With HSE, we obtain for the (100) face of NaBaAgSnSe4 (space group I-4) (11.1 Å film) a mean nearest-neighbor separation of 2.682 Å, a distance between the top and bottom atomic planes of the slab of 10.64 Å and a shortest interatomic distance d_min of 2.487 Å.

With GGA-PBEsol, we obtain for the (001) surface of HoB12 (space group Fm-3m) (3.7 Å film) a mean nearest-neighbor separation of 1.737 Å, a distance between the top and bottom atomic planes of the slab of 2.451 Å and a shortest interatomic distance d_min of 1.651 Å.

With r²SCAN, we obtain for the (010) surface of CdHg3ZnSe5 (space group Imm2) (8.5 Å film) a mean nearest-neighbor separation of 2.545 Å, a distance between the top and bottom atomic planes of the slab of 7.136 Å and a shortest interatomic distance d_min of 2.405 Å.

With HSE, we obtain for the (010) face of ordered CdS0.2Te0.8 (space group Cm) (9.0 Å film) a mean nearest-neighbor separation of 2.677 Å, a distance between the top and bottom atomic planes of the slab of 7.431 Å and a shortest interatomic distance d_min of 2.483 Å.

Calculations on the (311) surface of L12 FePd3 (space group Pm-3m) (4.6 Å film) with r²SCAN yield a mean nearest-neighbor separation of 2.451 Å, a distance between the top and bottom atomic planes of the slab of 3.207 Å and a shortest interatomic distance d_min of 2.381 Å.

Calculations on the (110) face of MgAuIn (space group F-43m) (4.5 Å film) with r²SCAN yield a mean nearest-neighbor separation of 2.750 Å, a distance between the top and bottom atomic planes of the slab of 2.629 Å and a shortest interatomic distance d_min of 2.722 Å.

With r²SCAN, we obtain for the (010) surface of Ca2AgCu2 (space group C2/c) (5.6 Å film) a mean nearest-neighbor separation of 2.611 Å, a distance between the top and bottom atomic planes of the slab of 3.929 Å and a shortest interatomic distance d_min of 2.379 Å.

With GGA-PBEsol, we obtain for the (100) surface of KNaGdTaO5 (space group P4/nmm) (5.6 Å film) a mean nearest-neighbor separation of 2.079 Å, a distance between the top and bottom atomic planes of the slab of 4.555 Å and a shortest interatomic distance d_min of 1.838 Å.